Al2S3 in I4_1md, no. 109, Al_S[0] center (2-fold site), 40-site supercell, μ_S at the S-rich limit by DFT-r2SCAN → energy of formation 7.7 eV